Calculated properties

Task: estimate the r²SCAN with HSE06 band edges result for As vacancy in BeSnAsP (I212121).
Answer: (1+/0) level relative to the valence band maximum 0.47 eV, (1+/0) level's depth below the conduction band minimum 0.91 eV, (0/1-) level relative to the valence band maximum 0.87 eV and (0/1-) level's depth below the conduction band minimum 0.50 eV

Q: What does r2SCAN meta-GGA give for a neutral nitrogen vacancy (VN) in Ga3AlN4 (No. 215) (under nitrogen-rich conditions)?
A: The unrelaxed defect formation energy is 4.69 eV and the variation of the total magnetic moment is 1 μ_B.

Task: estimate the r²SCAN+rVV10 with HSE06 band edges result for Ni on Mo's site in 2H-MoS2 (P63/mmc) (in the growth that favours it most).
Answer: defect formation energy of the +2 charge state for EF at the valence band edge 3.53 eV, defect formation energy of the +1 charge state for EF at the valence band edge 3.11 eV, defect formation energy of the 0 charge state for EF at the valence band edge 3.14 eV, defect formation energy of the -1 charge state for EF at the valence band edge 3.73 eV, defect formation energy of the -2 charge state for EF at the valence band edge 4.97 eV and defect formation energy of the -3 charge state for EF at the valence band edge 6.87 eV

Task: estimate the r²SCAN+rVV10 result for Ag2CuTaTe4(100) surface (No. 111) (top layer a half-occupied layer of Ag, then 2 Te).
Answer: displacement of surface silver atoms away from the middle of the slab -0.28 angstrom